DFT results

InGa4Al2As7 (R3m) / MACE-MPA-0 (machine-learned potential) / bulk modulus: 65 GPa
hcp Ni, -1% biaxial strain in the (10-10) plane / MEAM (force field) / lowest optical phonon at the zone centre (negative if imaginary): 163.6 cm⁻¹
Hf-Rh-Sn compound HfRh₆Sn (P4/mmm) / DFT-r2SCAN / formation energy: -0.54 eV per atom
W-Pd compound WPd₄ (I4/m) / DFT-PBEsol (remark: without LO-TO splitting) / highest zone-center phonon frequency: 226 cm⁻¹
magnesium tin zinc oxide (Mg₂SnZnO₄) (P2/m), at 16 GPa / DFT-HSE06 / lattice constant a: 5.277 Å / lattice constant b: 2.992 Å / lattice constant c: 5.540 Å / density: 5.981 g/cm³ / mean distance to the nearest neighbour: 2.086 Å / shortest distance from Zn to its first shell of neighbours: 2.139 Å
cesium tin antimonide (CsSnSb) (P6₃mc) / MACE-MPA-0 (machine-learned potential) / bulk modulus: 18 GPa
La₃B₂C₂O₂ (C2/m) / DFT-HSE06 / computed band gap: 0.00 eV
Fe-Co-Pt compound Fe₃CoPt₄ (C2/m) / mBEEF / net magnetic moment: 1.62 μB per atom
Mg12Zn2In3Ga (P-6), +1% biaxial strain in the (10-10) plane / DFT-r2SCAN / density of states within about 0.4 eV of the Fermi level: 0.363 states/eV per atom / energy relative to the unstrained cell: 1.304 meV/atom / mean in-plane stress, positive in tension: 0.807 GPa
lanthanum lutetium iridium selenide (LaLu₅IrSe₂) (Amm2), on the lattice of LaLu5IrTe2 / DFT-r2SCAN / density of states within about 0.2 eV of the Fermi level: 0.807 states/eV per atom
Nb-In compound Nb₈In (I4/mmm) / WC / density of states within about 0.2 eV of the Fermi level: 1.089 states/eV per atom
MgCdRh8Zn4Sn2 (I4/mmm) / DFT-r2SCAN / elastic constant C33: 249.0 GPa / elastic constant C44: 96.02 GPa / Poisson's ratio (Hill average): 0.308 / longitudinal speed of sound in a polycrystal: 5.211 km/s / transverse speed of sound in a polycrystal: 2.744 km/s / elastic Debye temperature: 373.4 K
sodium platinum sulfide (Na₂PtS₂) (Immm), -0.8% uniaxial strain along [010] / DFT-PBEsol / volume: 19.6 Å³ per atom
Ru-Pt-Al compound Ru₃PtAl₄ (R3̄m), -0.75% biaxial strain in the (0001) plane / PET-OMat-S (machine-learned potential) / volume: 13.5 Å³ per atom
Pr-Pd-In compound PrPd₂In (Fm3̄m) / DFT-r2SCAN (remark: doubtful: the run may have ended in a false, metastable or unconverged electronic or spin state) / net magnetic moment: 0.54 μB per atom
Al-Mo compound Al₂Mo₅ (R3̄m) / EAM (force field) / bulk modulus: 169 GPa
Mg-Ta-Pt compound MgTaPt₆ (P4/mmm) / EAM (force field) / lowest optical phonon at the zone centre (negative if imaginary): 62.70 cm⁻¹
Rb₂VBr₂I₄ (I4/mmm) / DFT-HSE06 / net magnetic moment: 0.11 μB per atom
Te3As4 (R-3m) / r²SCAN+D3(BJ) / formation energy: 0.04 eV per atom
C8H7BrO2 (P-1) / r²SCAN+D3(BJ) (remark: doubtful) / hole mass (harmonic mean over directions): 3.317 m_e
Cd₂Zn₂Se₃Te (C2), -0.5% biaxial strain in the (001) plane / DFT-HSE06 / longest distance from Zn to its first shell of neighbours: 2.639 Å / strain normal to the (001) plane: 0.507 %
hexagonal CrSi₂, +1% uniaxial strain along [0001] / DFT-r2SCAN / computed smallest direct gap: 0.810 eV [observed: unstrained CrSi2 (P6222): smallest direct gap = 0.67 eV (optical absorption)]
BaHTeI (P6₃mc) / SevenNet-0 (machine-learned potential) (remark: without LO-TO splitting) / highest zone-center phonon frequency: 2130 cm⁻¹
tantalum vanadium silicide (TaVSi) (P6̄2m) / LAK / density of states within about 0.2 eV of the Fermi level: 0.227 states/eV per atom / spin polarisation near the Fermi level: -20.23 % / largest spin moment on one atom: 1.366 μB